Computed values

When tetragonal Na3TaS4 (I-42m) is calculated with DFT-HSE06, the calculated largest energy gap near the Fermi level is 3.812 eV and the calculated E_gap (HOMO-LUMO) is 3.812 eV.
We ran AM05 on tetragonal Y8Al (110) (I4/mmm) (slab thickness = 14.8 Å) (remark: doubtful: it includes the strain energy of another functional's geometry) and found that its surface energy σ is 1.16 J m⁻².
We ran TPSS on Mg4Zn2CoNiF16 (P-1) and found that its largest atomic spin magnetic moment is 2.707 μ_B.
We ran DFT-r2SCAN on hexagonal Ti4SnPN2 (11-20) (P-6m2) (slab thickness = 7.8 Å) and found that its ⟨dNN⟩ is 2.181 angstrom, its film thickness (nucleus to nucleus) is 6.865 angstrom and its separation of the closest pair of atoms is 1.957 angstrom.
When tetragonal MgHgTe2 (110) (I-42d) (slab thickness = 9.1 Å) is calculated with DFT-HSE06, the surface energy σ is 0.22 J m⁻².
When a neutral vacancy on the N sublattice (V(N)) (next to 3 In, 2 Sc and 1 Y) in monoclinic YSc2In3N6 (Cm) (24-atom supercell, elemental reference states) is calculated with WC (remark: doubtful: it includes the strain energy of another functional's geometry), the E_f is 2.74 eV.
When Mo2CrWMn2Al2 (P-4m2) is calculated with DFT-r2SCAN (remark: doubtful), the volume per atom is 14.7 A^3/atom.
We ran DFT-r2SCAN on Ir substituting for Ru in Na4RuH6 (R-3c) (1 in 4) and found that its energy of substitution is 0.37 eV.